Simulation summary

## A7 Sb, under uniaxial strain of +1.2% in the [0001] direction
SCAN results
calculated bandgap energy: 0.0 eV
experiment: unstrained Sb (amorphous): band gap = 0.1 eV